{"formula": "adsorbed CHOH on Rh(111)", "xc": "RPBE//rev-vdW-DF2", "remark": "the same calculation in rev-vdW-DF2 missed its lab check", "E_f [CH4(g)/H2O(g)/H2(g) reference] [eV]": 1.91}
{"formula": "Si(NMe2)4 adsorbed on α-cristobalite SiO2(101) with 4.9 single silanols per nm²", "case": "molecular adsorption, coverage 0.61 nm⁻²", "xc": "r2SCAN+rVV10", "remark": "this method missed its lab check", "E_ads (negative for stable adsorption) [eV]": -0.99}